Crystal  System  Functional  Remark  Result
dried amorphous SiO2, with strained, exposed Si and 1.4 free OH per nm²  Co atom (in C7H5CoO2; bonded to 7 C, and to Si of the surface) of reacted CoCp(CO)2 (inserted into a surface Si-O bond), coverage 0.69 per nm²  HSE06 ΔSCF on r2SCAN+rVV10 geometries  its lab check passed, but had no case like this; one small patch, and a learned potential made the glass; the surface is metastable, as it has a lower form; its calibration, in a metal, may not carry over; other products may be lower; less sure for a transition metal in a compound  cobalt 2p3/2 ionisation energy referred to the adsorbate-free surface's vacuum level after calibration against a single measured line 787.22 eV
uncovered (0001) face of cobalt  surface Co atom (bonded to 9 Co, and to N of the adsorbate; 0.1 Å above the adsorbate-free surface's top heavy atom) beside intact adsorbed aniline, adsorbed at a surface density of 1.19 × 10¹⁴ per cm²  r2SCAN ΔSCF on r2SCAN+rVV10 geometries  its lab check passed, but had no case like this; its calibration, in a metal, may not carry over; about the mean of a spin-split line  cobalt 2p3/2 electron binding energy below the Fermi level after calibration against a single experimental peak 778.33 eV
bare CoSi2(111), ending in a Si-Co-Si trilayer  surface Co atom (bonded to 7 Si, and to C of the adsorbate; 0.3 Å below the adsorbate-free surface's top heavy atom) beside reacted W(CO)6 (split into C5O5W (on Co and Si) and CO (on Co)), coverage 0.91 per nm²  PBEsol ΔSCF on r2SCAN+rVV10 geometries  its lab check passed, but had no case like this; its calibration, in a metal, may not carry over; other products may be lower  cobalt 2p3/2 electron binding energy below the Fermi level after calibration against a single experimental peak 779.10 eV
clean (110) surface of RuAl  Co atom (bonded to 7 C, and to 2 Al of the surface) of intact adsorbed CoCp(CO)2, adsorbed at a surface density of 1.00 × 10¹⁴ per cm²  PBEsol ΔSCF on r2SCAN+rVV10 geometries  its lab check passed, but had no case like this; its calibration, in a metal, may not carry over; less sure for a transition metal in a compound  cobalt 2p3/2 electron binding energy below the Fermi level after calibration against a single experimental peak 779.06 eV